First-principles data

According to HISS, a Si vacancy near the interface of SiO2 on the polar faces of 4H-SiC (0.7 Å into the 4H-SiC from interface 1, the Si face, (0001), of 4H-SiC against SiO2) (remark: one site in one model; shallow levels aren't counted; the defect moves or rebonds away from this site; includes a wider rearrangement of the stack; its rebonding leaves an atom further out short of a bond; a broken-symmetry spin state) has a trap charge state in equilibrium with EF at Ev of 4H-SiC of 2 e and a most stable charge state when EF lies at the CBM of 4H-SiC of -3 e.